PBE predicts that MnP-type nickel germanide(010) surface (d_slab = 7.0 Å) has a surface energy per unit area of 1.43 J m-2.
MACE-MPA-0 (machine-learned potential) predicts that T′-lanthanum cuprate(100) surface (d_slab = 9.9 Å) has a surface energy per unit area of 0.91 J m-2.
EAM (force field) gives L12 PdAu3 in Pm-3m a bulk modulus B_0 of 174 GPa.
PBE predicts that the (11-20) surface of Al2CTe in R3m (11.0 Å film) has a surface energy per unit area of 0.33 J m-2.
PBEsol gives a two-dimensional structure of HfNbSeSTe2 a DOS near E_F (about ±0.4 eV) of 0.505 states/eV per atom.
rev-vdW-DF2 gives WMo3Se8 in Pmm2 an average volume per atom of 20.5 Å³/atom.
PBEsol gives In2AlGaO6 in R3 an average volume per atom of 11.0 Å³/atom.
HSE06@PBE predicts that anatase hafnia(110) surface in I4_1/amd (d_slab = 4.2 Å) has a computed minimum direct band gap of 4.457 eV. When bulk HfO2 (phase not stated) is measured, the smallest direct gap is 5.9 eV.
PBEsol+D3 predicts that a neutral phosphorus-site vacancy (next to 3 B and 1 Ga) in GaBP2 in R3m (28-atom host supercell) (remark: doubtful) has a net spin magnetisation per cell of 0.000 μB and a maximum local spin moment of 0.000 μB.
MACE-MPA-0 (machine-learned potential) gives Ti3MoN2 in Imm2 an E_form of -1.12 eV atom⁻¹.
PBE predicts that Pt2CuAl6 in I4/mmm has an average volume per atom of 17.1 Å³/atom.
LDA predicts that a two-dimensional structure of MgCuClBr3 in Cm (2-layer slab) has a magnetization M of 0.00 μB per atom.
PBE gives Ga4N2PAs in P3m1 a DOS near E_F (about ±0.4 eV) of 0.088 states/eV per atom.
PBE gives the (100) facet of titanium orthosilicate (TiSiO4) in Cmmm (d_slab = 9.4 Å) an E_vac − E_VBM of 7.45 eV.
PBEsol predicts that a neutral tin-site vacancy (next to 6 Au) in Au5CuSn6 in C2/m (36-atom host supercell) has a mean outward NN displacement Δr around the defect of 0.028 Å and a maximum host-atom displacement of 0.137 Å.
PBEsol gives cobalt on the nickel site in NiAs-type nickel(II) telluride (1-in-16 doping, with +0.5% equibiaxial strain parallel to (0001)) a substitution energy E_sub of 0.22 eV.